DFT results

- the reaction Rh(cyclo[CCH2CH2CHCHCH2CH2CH])(Cp)* → Rh(Cp)* + cyclo[CCH2CH2CHCHCH2CH2CH]* on Rh(211): rev-vdW-DF2 (remark: this method missed its lab check; the barrier may be far too high, as the path may not begin at the reactant's lowest pose; only an estimate, as no saddle converged) activation barrier from the adsorbed reactant 1.30 eV
- ring-closed CH2CH2CH2CHCHCH adsorbed on the silicon-terminated (110) face of Mo5Si3: RPBE//rev-vdW-DF2 (remark: the same calculation in rev-vdW-DF2 missed its lab check) formation energy (against CH4(g) and H2(g)) 6.55 eV
- silicon carbodiimide nitride (Si2CN4) (space group Aea2), Al at the C position: r2SCAN with HSE06 band edges (remark: this method missed its lab check on levels) zero phonon line (electron capture at charge 0) 3.41 eV, relaxation energy (electron capture at charge 0) 0.80 eV, mean phonon energy (electron capture at charge 0) 83 meV, classical barrier to nonradiative capture (electron capture at charge 0) 2.11 eV, emission width at 300 K (electron capture at charge 0) 0.63 eV
- a-Ga2O3, Ga atom (bonded to 4 O; 3.82 Å from the defect) at an O vacancy (charge 0; the missing O was bonded to 4 Ga; nearest metals Ga at 1.4 Å, Ga at 2.0 Å, Ga at 2.1 Å, Ga at 2.2 Å and Ga at 3.4 Å): r2SCAN (remark: such values missed their lab check; a learned potential made the glass) quadrupole coupling C_Q of ⁷¹Ga 23.2 MHz, field-gradient asymmetry η 0.16
- gas-phase dissociative ionization e⁻ + BH3(NMe3) → BH3⁺ + NMe3 + 2 e⁻: B2GP-PLYP-D3(BJ)//ωB97X-D3(BJ) (remark: not checked against measurements) thermochemical threshold energy at 0 K 13.33 eV
- the gas-phase dissociative electron attachment e⁻ + ZrCl(OMe)3 → Zr(OMe)3⁻ + Cl: r2SCAN-D4//ωB97X-D3(BJ) (remark: not checked against measurements) thermochemical threshold energy at 0 K 5.00 eV
- wurtzite beryllium monoxide, O monovacancy, charge +2, atom: O with 4 Be at 1.55 to 1.69 Å, 2.7 Å from the defect: r2SCAN ΔSCF (remark: such values missed their lab check) core-level O 1s binding-energy shift (relative to the perfect crystal) 1.50 eV, initial-state part of the O 1s shift (relative to the perfect crystal) 1.54 eV, final-state (screening) part of the O 1s shift (relative to the perfect crystal) -0.04 eV
- TiN(111) with a mixed O/OH termination (O:OH = 2:1) filling all sites of the next N layer, intact adsorbed AlEt3, adsorption density 1.08 nm⁻²: r2SCAN on r2SCAN+rVV10 geometries (remark: an idealized termination) work function with the adsorbate 4.51 eV
- peroxo species hosting self-trapped holes (charge state +2) in reduced-density a-InGaZnO4 (5.24 g/cm³), on atoms within a few Å of an O site at the top of the valence band, originally bonded to Ga at 1.88 Å, Zn at 1.90 Å, In at 2.06 Å, Fermi level at the conduction band minimum, against the perfect film: HISS (remark: a learned potential made the glass; not checked against measurements, and a related check on crystals missed; one site in one model) formation energy (charge +2) 3.98 eV
- RuO(acac) surface species on the (10-15) facet of Ru, acac: acetylacetonate: rev-vdW-DF2 (remark: this method missed its lab check) formation energy (against Ru(s), CH4(g), H2O(g) and H2(g)) 2.99 eV
- polar orthorhombic (Pca2_1) HfO2, Al on 6.25% of cation sites, compensating O vacancies on 1.56% of O sites, uncompensated O vacancies on 3.12% of O sites, 0 GPa, Hf30Al2O61 quasirandom supercell, single configuration: LDA (remark: not checked against measurements) mean static permittivity (at fixed strain) 21.8, mean optical permittivity 5.59, static permittivity along the long axis a (at fixed strain) 19.3, static permittivity along b (at fixed strain) 23.3, static permittivity along the polar axis c (at fixed strain) 22.7
- polar orthorhombic (Pca21) HfO2 with Ce on 6.25% of the cation sites, biaxially strained (+2%) (111) film, one Hf30Ce2O64 special quasi-random supercell, monodomain state, direction 1 the long axis and direction 3 the polar axis, with P measured from fluorite: PBEsol (remark: not checked against measurements) piezoelectric constant e33 -1.38 C/m², piezoelectric constant e31 -2.35 C/m², piezoelectric constant e32 -1.60 C/m², piezoelectric constant e15 -0.38 C/m², piezoelectric constant e24 0.68 C/m²
- WO(OH)(a) → WO2(a) + H(a) on the Si-terminated (112) face of the tetragonal polymorph of WSi2: r2SCAN+rVV10//rev-vdW-DF2 (remark: the same calculation in rev-vdW-DF2 missed its lab check) activation barrier from the adsorbed reactant 1.09 eV
- pre-reaction complex of the gas-phase ligand exchange AlH(CH3)2 + Zn(C2H5)2 → AlH(C2H5)(CH3) + Zn(C2H5)(CH3), singlet state: ωB97X-D3(BJ) Zn-C distance (bond that the reaction forms) 3.71 Å, Zn-C Mayer bond order (bond that the reaction forms) 0.00
- gas-phase reaction SnMe3(OEt) → SnMe3(OH) + C2H4: ωB97M(2)//PBE0-D3(BJ) (remark: not checked against measurements) activation enthalpy at 298 K (one step) 256.2 kJ/mol
- GaN (wurtzite), Li content 8.33% and P content 8.33% of cation sites, 0 GPa, Ga40Li4P4N48 quasirandom supercell, single configuration: r2SCAN+rVV10 (remark: not checked against measurements) longitudinal sound speed along c at open circuit 7.59 km/s
- an isolated pair of neutral Mg and S atoms, lowest electronic state found, classical scattering by the repulsive part of the potential, by centre-of-mass energy: scalar-relativistic LDA (remark: not checked against measurements) momentum-transfer cross section (at 100 eV) 2.63 Å², momentum-transfer cross section (at 300 eV) 1.42 Å², momentum-transfer cross section (at 1000 eV) 0.659 Å², momentum-transfer cross section (at 3000 eV) 0.262 Å²
- amorphous Al2O3 with 7.2 OH/nm², MoCl5 adsorbed on a full inhibitor layer of iodoethane (bound by EtI + H* → C2H5* + HI; 4.5 per nm²), surface cell area 1.11 nm²: r2SCAN+rVV10 (remark: not checked against measurements; one patch of a glass that a learned potential made; the slab has a lower form) molecular adsorption energy (negative if bound) -1.30 eV
- Sn solute at the CSL-matched Cu(111)‖Ru(0001) interface, substituting on the most open Cu site, one solute atom per 0.72 nm², matched at 13:12 surface cells, rotated by 16.1°, Ru strained by -2.7% and -2.7%: r2SCAN (remark: not checked against measurements; an idealized interface, with no sites tried inside the Ru) segregation energy from a substitutional site in bulk Cu (negative if bound) -0.28 eV
- bare (001) surface of the monoclinic polymorph of WO3, ordered monolayer of the alcohol C8H18O (R-OH → RO* + H*, R = octyl, H* on a surface anion), 1-molecule cell, 1.84 molecules/nm²: r2SCAN+rVV10 on rev-vdW-DF2 geometries (remark: not checked against measurements; protons moved, so the layer isn't quite the equation's product) reaction energy per molecule (from the uncoated surface and the gas, negative if favourable) -1.88 eV
- polar Pca2₁ HfO2 containing Cd on 6.25% of cation sites together with compensating O-site vacancies on 3.12% of O sites, unstressed, one Hf30Cd2O62 SQS, uniform polarization inversion, polar → tetragonal → reversed polar: r2SCAN+rVV10 (remark: this method missed its lab check; the tetragonal structure is distorted; real films switch at far lower fields) intrinsic coercive field from the path's steepest slope (forward) 17.2 MV/cm, intrinsic coercive field from the path's steepest slope (backward) 12.0 MV/cm
- elementary step CH3CH(CH3)NCHCNCH(CH3)CH3* + * → CH3CH(CH3)NCHC* + CH3CH(CH3)N* on Si-terminated CoSi2(111): RPBE//rev-vdW-DF2 (remark: not checked against measurements) reaction energy (each species adsorbed separately) 0.42 eV
- the gas-phase dissociative electron attachment e⁻ + SF4Cl → SF3Cl⁻ + F: B2GP-PLYP-D3(BJ)//ωB97X-D3(BJ) (remark: not checked against measurements) thermochemical threshold energy at 0 K -0.57 eV
- gas-phase dissociation CuCp(py) → Cu(py) + Cp, py: pyridine: B2GP-PLYP-D3(BJ)//ωB97X-D3(BJ) (remark: not checked against measurements) bond dissociation energy at 0 K 3.44 eV
- α-cristobalite SiO2(101) with 4.9 single silanols per nm², reaction O-Si(nPr)Cl2* + H2O + H2O → O-Si(nPr)Cl(OH)* + HCl + H2O (co-reactant's ligand exchange; following O-H* + Si(nPr)Cl3 → O-Si(nPr)Cl2* + HCl; the grafted Si is bonded to one O of the surface), 1.63 nm² cell: r2SCAN+rVV10 (remark: this method missed its lab check on barriers; a higher saddle may lie on the way; a lower path may exist) activation barrier (from the adsorbed state) 0.93 eV, transition-state energy (relative to the separated reactants) -0.34 eV, reverse barrier (from the adsorbed products) 0.79 eV, overall barrier (largest rise from any state to a later one, desorption included) 1.02 eV
- indiffusion of atomic oxygen at the aluminum/iridium-terminated IrAl(110) surface, 2.0 O atoms per nm², from the lowest-energy adsorption site to the lowest-energy subsurface site at depth ≤ 2.15 Å: RPBE + harmonic transition-state theory on rescaled rev-vdW-DF2 geometries and vibrations (remark: not checked against measurements) log10 of the rate constant in s⁻¹ (200 °C) -26.7, log10 of the rate constant in s⁻¹ (300 °C) -19.7, log10 of the rate constant in s⁻¹ (400 °C) -14.8
- beta-trisilicon tetranitride, C–C complex (C_N–C_Si), charge 0, spin 1/2, on the N site with 3 Si at a mean 1.73 Å, about Cs symmetry, nucleus: Si with 4 N at 1.72 to 1.77 Å, 4.03 Å from the atom with the most spin, mean of 2 alike: HSE06 net spin on the atom (in its Voronoi cell) 0.003 electrons, net p spin on the atom (in its PAW sphere) 0.001 electrons
- bare NiSi(010), in the setting Pnma, whose b is the shortest axis, etch step CF4(g) → CF3 (on 1 Ni) + F (on 1 Si) (CF4 breaking its C-F bond), 1.13 nm² cell: r2SCAN+rVV10 (remark: the surface is metastable, as it has a lower form) zero-point correction to the activation barrier (from the adsorbed state) -0.05 eV, zero-point correction to the transition-state energy (relative to the separated reactants) -0.04 eV, zero-point correction to the adsorption energy before reaction 0.01 eV, zero-point correction to the reaction energy (from the separated reactants to the product) -0.03 eV
- surface reaction CH3OH(ads) + F(ads) → CH3O(ads) + HF(ads) on Mo(110) bearing 7.1 preadsorbed F per nm², supercell area of 1.12 nm²: optB88-vdW//rev-vdW-DF2 (remark: the same calculation in rev-vdW-DF2 missed its lab check on clean surfaces' barriers; the layer rearranges into a higher form than its reference, and a lower one may exist; an adsorbed state may be short-lived) reverse activation barrier from the separately adsorbed products 0.43 eV
- in-layer Te interstitial in free-standing GaTe monolayer: HSE06 (remark: the same atoms are lower as another defect; one charge is never the lowest in HSE06 (negative U); such values missed their lab check) transition level above valence band (0/-1) 2.41 eV, transition level below conduction band (0/-1) -0.24 eV, transition level relative to the vacuum level (0/-1) -3.32 eV, transition level above valence band (-1/-2) 2.10 eV, transition level below conduction band (-1/-2) 0.08 eV, transition level relative to the vacuum level (-1/-2) -3.63 eV
- a shorted capacitor of wurtzite Al0.67Sc0.33N (0001) between Mo(110) electrodes, 10 cation planes thick, ordered alloy with zigzag chains of the rarer cation, bcc Mo strained to fit the film, abrupt single-domain model, at the interface that the polarization points toward: r2SCAN+rVV10 (remark: not checked against measurements) distance from the film's outermost cations to the electrode's first plane 2.59 Å, buckling of the electrode's first plane 0.42 Å, Bader charge of the nearer half of the electrode -3.18 e/nm², mean Bader charge of the film's outermost N -2.21 e, greatest height of the film's N beyond its outermost cations -0.31 Å
- a-Si2N2O (NH2: 1.7 nm⁻², OH: 3.4 nm⁻², NH: 3.4 nm⁻²), reaction N-H* + Si2H6 → N-SiH3* + SiH4, surface cell area 1.18 nm²: optB88-vdW//r2SCAN+rVV10 (remark: not checked against measurements; its edge-sharing tetrahedra may be unusually reactive; one patch of a glass that a learned potential made; the slab has a lower form) reaction energy (from the separated reactants to the adsorbed products) -0.85 eV, reaction energy (from the separated reactants to the separated products) -0.54 eV, desorption energy of the gaseous product 0.31 eV